DFT results

| Compound | Space group | System | Functional | Result |
|---|---|---|---|---|
| BaHfO₆SrZr | Pmmm, orthorhombic | at 7.5 GPa | PBE0@PBE | calculated E_gap 6.04 eV |
| orthorhombic silicon(IV) sulfide | - | ε_[010] = -2.25%, uniaxial | PBE+D3 | CBM effective mass 0.95 m_0 |